Computed values

formula, symmetry, system, functional, remark, result
heavily tin-doped InAlP2 (P-4m2) with 12.5% indium-site substitution (1.4×10²¹ cm⁻³), -, "ordered-alloy model without spin-orbit coupling, periodic arrangement of neutral dopant atoms, undoped bulk r2SCAN cell dimensions", HSE06 on r2SCAN geometries, not checked against measurements, "shift of the valence band maximum on doping, referenced to the host atomic cores -0.054 eV; spectral weight retained by the valence band edge 99 %; atom-projected weight of Sn at the valence band edge E_V 1.3 %; energy shift of the bottom of the conduction band on doping, with the cores of the host atoms lined up -0.110 eV; conduction-band-edge spectral weight after doping 99 %; Sn-projected weight of the conduction-band edge 9.6 %"
amorphous In-Ga-Zn oxide (In:Ga:Zn = 2:3:1), -, hydroxyl's H at interstitial H (charge -1; with two electrons trapped on metals), LAK on r2SCAN geometries, "such values missed their lab check, which had only other elements; a learned potential made the glass; some sites may ionize in a larger cell; some sites aren't minima in HSE06; some sites include a lasting rearrangement of the glass; most sites are probably less stable than at charge +1", "²H nuclear quadrupole coupling constant C_Q (mean absolute value, 34 sites) 0.221 MHz; magnitude of the ²H NQCC C_Q, lowest of 34 sites 0.110 MHz; max abs(C_Q) for ²H over 34 sites 0.294 MHz; standard deviation (1σ) of the magnitude of the ²H quadrupolar coupling constant C_Q over 34 sites 0.050 MHz; mean absolute value of C_Q(H-2) over the 3 sites where its O neighbour is bonded to 2 Ga 0.225 MHz; mean magnitude of the ²H quadrupolar coupling constant C_Q over the 6 sites whose O is bonded to 2 In and 1 Ga 0.224 MHz"
non-crystalline In-Zn oxide of metal composition In:Zn = 2:1, -, "In atom (bonded to 5 O; to 6 O without the defect; 2.46 Å from the defect) at an O vacancy holding one H (charge +1; as H on metal; the missing O was bonded to 3 In and 1 Zn; nearest metals In at 2.1 Å, In at 2.2 Å, In at 2.5 Å, Zn at 2.7 Å and In at 3.6 Å)", LAK on r2SCAN geometries, "such values missed their lab check, which had only other elements; a learned potential made the glass; includes a lasting rearrangement of the glass; the sign means little, as η is near 1", ¹¹⁵In quadrupolar coupling constant C_Q -200 MHz
antipolar orthorhombic (Pbca) Hf0.5Zr0.5O2 with S on 6.25% of the anion sites, -, "fully relaxed, single Hf16Zr16O60S4 SQS", r2SCAN+rVV10, not checked against measurements, "shortest pseudocubic lattice parameter 5.080 Å; pseudocubic lattice parameter b_pc, with a_pc ≤ b_pc ≤ c_pc 5.106 Å; longest pseudocubic lattice constant 5.313 Å"
4H-silicon carbide, -, "complex of As on the Si site and Mg on the Si site (As_Si–Mg_Si), 4H polytype, charge +1, spin 1, on the hexagonal site of Si and the quasi-cubic site of Si, about Cs symmetry, nucleus: As with 4 C at 1.87 to 1.94 Å, part of the defect, 5.0 Å from the atom with the most spin", HSE06, the isotropic part lacks core polarization; in a test radical the isotropic part was over 25% off the all-electron value, ⁷⁵As principal hyperfine coupling constant of smallest magnitude -0.07 MHz; ⁷⁵As hyperfine principal component A_2 (ordered by magnitude) -0.17 MHz; ⁷⁵As hyperfine principal component A_zz (largest in magnitude) 1.73 MHz
α-cristobalite SiO2(101) at a hydroxyl coverage of 4.9 nm⁻² (one OH per silanol Si), -, "reaction O-Ta(NMe2)4* + N2H4 → O-Ta(NMe2)3(NHNH2)* + HNMe2 (co-reactant's ligand exchange; following O-H* + Ta(NMe2)5 → O-Ta(NMe2)4* + HNMe2; the grafted Ta is bonded to one O of the surface), simulation cell of area 1.63 nm²", HSE06-D3(BJ)//r2SCAN+rVV10, the saddle covers only a later part of the step, calculated electronic gap of the thin slab model with its surface states in the TS structure 4.42 eV
the aqueous cleavage of the B-O bond of B(OH)2-OPO(OH)2 (a cluster model of borophosphosilicate glass) by H3PO4, -, "3 further explicit waters, etchant at 1 mol/L, associative path", ωB97M-V/SMD//B3LYP-D4, this method missed its lab check, "E_el(reactant complex) − E_el(separated reactants) -63.1 kJ/mol; electronic energy of TS1 (B–O bond formation and 2 H transfers) relative to the separated reactants -49.0 kJ/mol; electronic energy of the first intermediate (adduct) relative to the separated reactants -78.6 kJ/mol; E_el(TS2, H transfer) − E_el(separated reactants) -62.1 kJ/mol; electronic energy of the adduct intermediate IM2 with respect to the separated reactants -71.4 kJ/mol; electronic energy of the third transition state (B–O bond breaking with hydrogen transfer) with respect to the isolated reactants -58.2 kJ/mol"
hydroxylated m-HfO2(001) at a bridging OH coverage of 7.6 nm⁻², -, "F atom (bonded to B; accepting an H bond from O; one of 2 alike) of intact adsorbed BF3, surface coverage 0.95 nm⁻²", PBEsol ΔSCF on r2SCAN+rVV10 geometries, "its lab check passed, but had no case like this", "F 1s binding energy (referenced to the vacuum level of the adsorbate-free surface, calibrated to one measured line) 691.21 eV"
non-crystalline In-Zn oxide of metal composition In:Zn = 1:5, -, "O atom (bonded to 1 In and 4 Zn; 3.24 Å from the defect) at interstitial H (charge +1; as a hydroxyl; nearest metals Zn at 2.3 Å, Zn at 2.4 Å, In at 2.5 Å, In at 2.7 Å and Zn at 2.9 Å)", r2SCAN, "such values missed their lab check; a learned potential made the glass; the sign means little, as η is near 1", oxygen-17 quadrupolar coupling C_Q -2.81 MHz; η_Q 0.95
dissociation of adsorbed Al(CH3)2Cl into adsorbed Al(CH3)Cl and CH3 on the Al/Rh-terminated RhAl(110) surface bearing 5.9 Cl atoms per nm², -, A = 1.01 nm², r2SCAN+rVV10//rev-vdW-DF2, "the same calculation in rev-vdW-DF2 missed its lab check on clean surfaces' barriers; the layer rearranges into a higher form than its reference, and a lower one may exist; an adsorbed state may be short-lived; the barrier may be too high, as the path starts above the reactants' lowest state", activation energy (E_a) relative to the adsorbed reactant state 0.58 eV
"Si (001) (2×1 phase, H-capped elsewhere)", -, "band of the rock of GeH3 bonded to Ge (2 modes per cell) at the reacting site after the step Ge2H6(g) → Ge2H5* + H* (at the two atoms of one dimer (bare Si and bare Si)), simulation cell of 2.4 nm²", r2SCAN+rVV10, the product may have lower forms, lowest harmonic frequency in the band 460 cm-1; harmonic frequency ω of the band's highest-frequency mode 466 cm-1
zinc-blende GaAs, F-43m, "C on As's site next to a vacancy of As, charge -1, spin 1/2, about C1 symmetry, nucleus: Ga with 3 As at 2.48 to 2.49 Å, with the most spin", r2SCAN on HSE06 geometries, this charge is never the stable one; the isotropic part lacks core polarization; in a test radical the isotropic part was over 25% off the all-electron value, A_iso(⁶⁹Ga) 1921 MHz; anisotropic part (A∥ − a_iso)/2 of the ⁶⁹Ga hyperfine interaction 70.4 MHz
V on graphene (one adsorbed atom), -, -, r2SCAN+rVV10, this method missed its lab check on metal adatoms, "E_ad, free-atom reference (negative for exothermic adsorption) -1.094 eV"
"ZrO2 in the tetragonal P42/nmc structure with Sc replacing 12.5% of the cations, charge-balanced by vacancies on 3.12% of the O sites", -, "Zr28Sc4O62 SQS supercell, one configuration, matched to the polar phase's (111) plane at +2% biaxial strain, own lowest-energy orientation", r2SCAN+rVV10, "the tetragonal cell is distorted, and is tetragonal only on average", ECN of Sc 6.0; mean bond length around Sc 2.142 Å; ECN of Zr 6.6; mean bond length around Zr 2.151 Å; ECN of O 3.4; mean bond length around O 2.152 Å
"Br-adsorbed Rh(111) (θ = 8.0 Br/nm², initially adsorbate-free surface)", -, cell area 0.75 nm², r2SCAN+rVV10, r2SCAN+rVV10's magnetism here may be an artefact, total number of ruptured back bonds in the cell 0
Ti, P63/mmc, "free-standing 5.1 nm thick (0001) film, 22 atomic layers, 300 K, current along [1-100]", RPBE on rescaled r2SCAN geometries, not checked against measurements; functionals differ widely on its moments, ballistic conductance per unit width at E − E_F = -0.2 eV 36.0 G₀/nm; ballistic conductance per unit width at E − E_F = -0.1 eV 36.4 G₀/nm; ballistic conductance per unit width at E − E_F = +0.1 eV 48.5 G₀/nm; ballistic conductance per unit width at E − E_F = +0.2 eV 65.1 G₀/nm
transition state of the gas-phase addition Mo((CH3)3CN)2Cl2 + CH3OH → Mo((CH3)3CNH)((CH3)3CN)(CH3O)Cl2, -, along the singlet reaction coordinate, ωB97X-D3(BJ), -, magnitude of ν_imag 1448 cm-1; Hirshfeld charge of the first reactant fragment 0.14 e
surface step HCOOH* + F* → HCOO* + HF* on an Ir(211) slab carrying 12.8 preadsorbed F atoms per nm², -, A = 1.09 nm², harmonic transition-state theory on rev-vdW-DF2, "this method missed its lab check on clean surfaces' barriers; the layer rearranges into a higher form than its reference, and a lower one may exist", "lg(k_f/s⁻¹) at 200 °C, site-normalised, unit coverages 2.3; lg(k_f/s⁻¹) at 300 °C, site-normalised, unit coverages 4.2; lg(k_f/s⁻¹) at 400 °C, site-normalised, unit coverages 5.5"
"three-coordinated Si defect (2 × Si, 1 × O neighbors) near the interface of Si(001) with Al2O3", -, "0.6 Å into the Si from interface 2, the lower (001) face of Si against Al2O3, total charge 0, reaction: Si-H + HF → Si-F + H2", r2SCAN + transition-state theory with a kT/h prefactor, one path at one site in one model; r2SCAN's zero-point terms may not suit the hybrids; not checked against measurements, log10(k_f/s⁻¹) with zero-point energy correction at 125 °C 7.3; log10(k_f/s⁻¹) with zero-point energy correction at 400 °C 9.8; log10 of the ZPE-corrected reverse rate constant in s⁻¹ at 125 °C -9.1; log10 of the ZPE-corrected reverse rate constant in s⁻¹ at 400 °C 0.1
an O vacancy near the interface of Si4O5N2 on Si(001), -, "0.3 Å into the amorphous Si4O5N2 from interface 1, total charge 0, reaction: Si-Si + H2S → Si-SH + H-Si", HSE06 + transition-state theory with a kT/h prefactor, one path at one site in one model; not checked against measurements, log10(k_f/s⁻¹) with zero-point energy correction at 125 °C -14.2; log10(k_f/s⁻¹) with zero-point energy correction at 400 °C -2.9; log10 of the ZPE-corrected reverse rate constant in s⁻¹ at 125 °C -15.4; log10 of the ZPE-corrected reverse rate constant in s⁻¹ at 400 °C -3.6
A-lanthanum oxide, -, "complex of Ge on the La site and Y on the La site (Ge_La–Y_La), charge 0, spin 1/2, about Cs symmetry, nucleus: O with 1 Ge at 1.93 Å and 3 La at 2.51 to 2.53 Å, 1.93 Å from the atom with the most spin, mean of 2 alike", HSE06, this charge is never the stable one, p-projected spin magnetization within the atom's PAW sphere 0.100 electrons
gallium nitride (GaN), -, "Pd on the Ga site (Pd_Ga), charge +1, spin 1, about C3v symmetry, nucleus: Ga with 4 N at 1.93 to 2.00 Å, 3.23 Å from the atom with the most spin, mean of 3 alike", r2SCAN on HSE06 geometries, the isotropic part lacks core polarization; in a test radical the isotropic part was over 25% off the all-electron value, A_iso(⁶⁹Ga) 8.44 MHz; anisotropic part (A∥ − a_iso)/2 of the ⁶⁹Ga hyperfine interaction 1.41 MHz
Si40C44H60 model of a-SiC:H at 42 at% H, -, "reaction Si-C + H2S → Si-SH + H-C of one molecule with one Si-C bond, attack at Si with 1 H and 3 C nearest neighbors, breaking a typical 1.86 Å bond to C, which has 4 Si neighbors and bond angles of 95°, 104° and 109° with that bond", PBE0-D3(BJ) on r2SCAN+rVV10 geometries, the same calculation in r2SCAN+rVV10 missed its lab check on reaction energies; the glass is a bond-switching model, reaction energy relative to the gas-phase molecule and the pristine glass (negative = exothermic) 1.30 eV
AlHI2(ads) → AlI2(ads) + H(ads) on Al/Cu-terminated θ-CuAl2(101), -, -, harmonic transition-state theory on rev-vdW-DF2, this method missed its lab check on barriers, "base-10 logarithm of the forward reaction rate constant in s⁻¹ at 200 °C 10.0; base-10 logarithm of the forward reaction rate constant in s⁻¹ at 300 °C 10.4; base-10 logarithm of the forward reaction rate constant in s⁻¹ at 400 °C 10.8; log10 of the backward rate constant in site⁻¹ s⁻¹ at 300 °C and unit coverages 10.0; log10 γ at 300 °C, γ = reaction probability per gas-surface collision 0.0"
bond scission in (CH3)2NNH2* to give N(CH3)2* and NH2* on Ru(0001) with a pre-existing CH2CHCHCH2 adlayer of density 2.0 nm⁻², -, A = 1.02 nm², harmonic transition-state theory on optB88-vdW//rev-vdW-DF2, "the same calculation in rev-vdW-DF2 missed its lab check on clean surfaces' barriers; any barrier to entering the layer is left out; may be too fast, as any rise to the separated fragments isn't counted", "log10(reaction probability per collision from the gas) at 300 °C, site blocking by the layer ignored 0.0"
Al7BN8, Cm, "interstitial Ta, an ordered alloy", DD-RSH-CAM, a lower state may be missing; the carriers may be the host's own; a charge may not be stable; this method missed its lab check, lowest stable net charge -2 e
short-circuited TiN(111)/Hf0.5Zr0.5O2(001)/TiN(111) capacitor with a polar Pca2_1 film and Ti-terminated electrodes, -, "8 cation planes thick, ordered alloy, rock-salt TiN strained to fit the film, abrupt single-domain model, polarization counted from cubic fluorite, with Ru in place of the metal of the electrode's first plane at its top interface, polarized toward the top interface, planes counted from the interface that the polarization points away from", r2SCAN+rVV10, not checked against measurements, average cation Bader charge in cation layer 1 2.26 e; average cation Bader charge in cation layer 2 2.66 e; average cation Bader charge in cation layer 3 2.66 e; average cation Bader charge in cation layer 4 2.67 e; average cation Bader charge in cation layer 5 2.67 e; average cation Bader charge in cation layer 6 2.67 e
gas-phase ligand exchange Cu(P(CH3)3)Cp + Al(CH3)3 → Cu(P(CH3)3)(CH3) + Al(CH3)2Cp, -, -, transition-state theory with Eckart tunneling on r2SCAN-D4//ωB97X-D3(BJ), "not checked against measurements; in ωB97M-V at 300 °C it's limited by the products' separation, so only an upper bound; overstated, as the saddle lies below the reactants", log10 of the high-pressure-limit rate constant (cm³ molecule⁻¹ s⁻¹) at 100 °C -18.7; log10 of the high-pressure-limit rate constant (cm³ molecule⁻¹ s⁻¹) at 200 °C -16.7; log10 of the high-pressure-limit rate constant (cm³ molecule⁻¹ s⁻¹) at 300 °C -15.4; log10 of the high-pressure-limit rate constant (cm³ molecule⁻¹ s⁻¹) at 400 °C -14.6
a-In2O3, -, "In atom (bonded to 5 O; 3.37 Å from the defect) at an O vacancy holding one H (charge +1; as H on metal; the missing O was bonded to 4 In; nearest metals In at 1.9 Å, In at 2.2 Å, In at 2.2 Å, In at 2.7 Å and In at 3.4 Å)", LAK on r2SCAN geometries, "such values missed their lab check, which had only other elements; a learned potential made the glass", ¹¹⁵In quadrupolar coupling constant C_Q 325 MHz
cubic boron arsenide, #216, "Au_i migration, path: the lowest for long-range travel, charge +1", r2SCAN, not checked against measurements, "lowest eigenvalue of the saddle-point elastic dipole tensor relative to the orientation-averaged ground state (positive for lattice expansion) -9.2 eV; middle eigenvalue of ΔP = P_saddle − ⟨P_ground state⟩, with ⟨ ⟩ the average over orientations (positive for lattice expansion) 9.1 eV; largest eigenvalue of ΔP_ij = P_ij(saddle) − ⟨P_ij(ground state)⟩ averaged over orientations (positive for lattice expansion) 13.2 eV"
"SnO2(110) (rutile, initially clean) + 2.3 HF(ads) per nm²", -, cell area 1.29 nm², r2SCAN+rVV10, sensitive to the slab's thickness, total number of ruptured back bonds in the cell 0
Si on Ga's site with added H near the interface of Al2O3 on GaN(0001), -, "3.5 Å deep in GaN, interface 1, Ga-face (0001) GaN/Al2O3", r2SCAN, one site in one model; the passivant doesn't stay bonded at the defect; its depth differs with its charge; this method missed its lab check, "equilibrium N-H bond length, charge state +2 1.009 Å; harmonic N-H stretch frequency at charge +2 3545 cm-1; N-H stretching-mode wavenumber including anharmonicity, charge state +2 3397 cm-1; harmonic N–²H stretching frequency, charge state +2 2590 cm-1; anharmonic N–D stretching-mode wavenumber (q = +2) 2510 cm-1"